When the Ba–vacancy complex (Ba(Hf)–V(O)) in monoclinic hafnia (charge -3, spin 1/2, on the O site with 3 Hf at a mean 2.08 Å, about C1 symmetry, nucleus: Hf with 6 O at 2.02 to 2.32 Å, 3.25 Å from the atom with the most spin) is calculated with DD-PBE0 on HSE06 geometries, the Voronoi atomic spin population ρ is 0.041 electrons. We ran r²SCAN on HSE06 geometries on the B–Mg complex (B(Si)–Mg(Si)) in 4H-silicon carbide (P6₃mc) (4H polytype, charge -1, spin 1, on the quasi-cubic site of Si and the quasi-cubic site of Si, about C1 symmetry, nucleus: B with 4 C at 1.67 to 1.78 Å, part of the defect, 1.67 Å from the atom with the most spin) (remark: the ground state is unsure) and found that its Voronoi atomic spin population ρ is -0.005 electrons. We ran DD-PBE0 on HSE06 geometries on the Zn–Ni complex (Zn(Si)–Niᵢ) in diamond cubic silicon (Fd3̄m) (charge 0, spin 1, about C3v symmetry, nucleus: Si with 4 Si at 2.34 to 2.37 Å and 1 Ni at 2.59 Å, 2.59 Å from the atom with the most spin, mean of 3 alike) (remark: the ground state is unsure) and found that its Voronoi atomic spin population ρ is 0.004 electrons.